Calculated properties

We ran DFT (r2SCAN) on intermetallic Nb5W4Fe (P4/mmm) and found that its Bader volume averaged over Nb sites is 14.5 Å³, its Bader volume averaged over W sites is 19.2 Å³ and its Bader volume averaged over Fe sites is 15.2 Å³.
We ran DFT (r2SCAN) on lanthanum scandium nickel phosphide (LaScNiP2) (P63mc) and found that its Bader volume averaged over La sites is 21.4 Å³, its Bader volume averaged over Sc sites is 10.4 Å³, its Bader volume averaged over Ni sites is 13.9 Å³ and its Bader volume averaged over P sites is 24.7 Å³.
When MgSe2 (P63/mmc) is calculated with r2SCAN+rVV10, the Bader volume averaged over Mg sites is 6.2 Å³ and the Bader volume averaged over Se sites is 33.6 Å³.
When MgNi14Ir (Amm2) is calculated with DFT (r2SCAN), the Bader volume averaged over Mg sites is 4.5 Å³, the Bader volume averaged over Ni sites is 11.1 Å³ and the Bader volume averaged over Ir sites is 17.5 Å³.
When Co4Pt (I4/m) is calculated with DFT (r2SCAN), the Bader volume averaged over Co sites is 10.5 Å³ and the Bader volume averaged over Pt sites is 17.3 Å³.
We ran DFT (r2SCAN) on lithium protactinium chloride (Li2PaCl6) (P42/mnm) and found that its Bader volume averaged over Li sites is 3.8 Å³, its Bader volume averaged over Pa sites is 19.7 Å³ and its Bader volume averaged over Cl sites is 32.7 Å³.
When Ni6SbTe2 (I4mm) is calculated with DFT (r2SCAN), the Bader volume averaged over Ni sites is 11.7 Å³, the Bader volume averaged over Sb sites is 16.7 Å³ and the Bader volume averaged over Te sites is 24.6 Å³.
When scandium iron germanide (Sc2FeGe2) (Pbam) is calculated with DFT (r2SCAN), the Bader volume averaged over Sc sites is 11.6 Å³, the Bader volume averaged over Fe sites is 18.2 Å³ and the Bader volume averaged over Ge sites is 22.8 Å³.
When intermetallic Ir2TaIn (P4/mmm) is calculated with DFT (r2SCAN), the Bader volume averaged over Ir sites is 19.3 Å³, the Bader volume averaged over Ta sites is 12.3 Å³ and the Bader volume averaged over In sites is 14.5 Å³.
We ran DFT (r2SCAN) on yttrium iron rhodium boride (Y2FeRh4B4) (Fmmm) and found that its Bader volume averaged over Y sites is 14.1 Å³, its Bader volume averaged over Fe sites is 12.3 Å³, its Bader volume averaged over Rh sites is 16.4 Å³ and its Bader volume averaged over B sites is 9.1 Å³.
We ran r2SCAN+rVV10 on Y6Te2Se (C2/m) and found that its Bader volume averaged over Y sites is 23.8 Å³, its Bader volume averaged over Te sites is 39.0 Å³ and its Bader volume averaged over Se sites is 30.4 Å³.
When Ti2RuGa3 (P63/mmc) is calculated with DFT (r2SCAN), the Bader volume averaged over Ti sites is 12.0 Å³, the Bader volume averaged over Ru sites is 20.5 Å³ and the Bader volume averaged over Ga sites is 15.3 Å³.
When AgZn2F5 (Cmcm) is calculated with DFT (r2SCAN), the Bader volume averaged over Ag sites is 19.7 Å³, the Bader volume averaged over Zn sites is 8.7 Å³ and the Bader volume averaged over F sites is 13.2 Å³.
When PuH2Cl (R-3m) is calculated with r2SCAN+rVV10, the Bader volume averaged over Pu sites is 18.8 Å³, the Bader volume averaged over H sites is 7.0 Å³ and the Bader volume averaged over Cl sites is 28.5 Å³.
We ran r2SCAN+rVV10 on NaInThBr6 (P-31c) and found that its Bader volume averaged over Na sites is 9.5 Å³, its Bader volume averaged over In sites is 31.4 Å³, its Bader volume averaged over Th sites is 21.4 Å³ and its Bader volume averaged over Br sites is 42.8 Å³.
We ran DFT (r2SCAN) on CsRb2KV2O7 (C2/m) and found that its Bader volume averaged over Cs sites is 33.5 Å³, its Bader volume averaged over Rb sites is 26.5 Å³, its Bader volume averaged over K sites is 20.5 Å³, its Bader volume averaged over V sites is 7.7 Å³ and its Bader volume averaged over O sites is 18.9 Å³.
When intermetallic Nb3AuSn (P21/m) is calculated with DFT (r2SCAN), the Bader volume averaged over Nb sites is 16.5 Å³, the Bader volume averaged over Au sites is 21.5 Å³ and the Bader volume averaged over Sn sites is 21.5 Å³.
We ran DFT (r2SCAN) on Li5Zr3S8 (R-3m) and found that its Bader volume averaged over Li sites is 3.6 Å³, its Bader volume averaged over Zr sites is 12.6 Å³ and its Bader volume averaged over S sites is 28.6 Å³.
When Cs2SnSeS2 (C2/m) is calculated with r2SCAN+rVV10, the Bader volume averaged over Cs sites is 40.0 Å³, the Bader volume averaged over Sn sites is 19.8 Å³, the Bader volume averaged over Se sites is 44.9 Å³ and the Bader volume averaged over S sites is 37.6 Å³.
When Ga2CrVO6 (R3) is calculated with r2SCAN+U, the Bader volume averaged over Ga sites is 7.2 Å³, the Bader volume averaged over Cr sites is 7.7 Å³, the Bader volume averaged over V sites is 7.8 Å³ and the Bader volume averaged over O sites is 11.4 Å³.
We ran DFT (r2SCAN) on intermetallic La2Mg15Zn2 (R-3m) and found that its Bader volume averaged over La sites is 30.2 Å³, its Bader volume averaged over Mg sites is 13.2 Å³ and its Bader volume averaged over Zn sites is 32.6 Å³.
When intermetallic V5Ga4 (I4/mmm) is calculated with DFT (r2SCAN), the Bader volume averaged over V sites is 12.5 Å³ and the Bader volume averaged over Ga sites is 16.0 Å³.
When sodium copper zirconium selenide (Na2Cu2ZrSe4) (C2/m) is calculated with DFT (r2SCAN), the Bader volume averaged over Na sites is 9.9 Å³, the Bader volume averaged over Cu sites is 13.6 Å³, the Bader volume averaged over Zr sites is 13.5 Å³ and the Bader volume averaged over Se sites is 32.0 Å³.
When Ti2Cr3Si (P63/mmc) is calculated with DFT (r2SCAN), the Bader volume averaged over Ti sites is 10.4 Å³, the Bader volume averaged over Cr sites is 13.7 Å³ and the Bader volume averaged over Si sites is 17.2 Å³.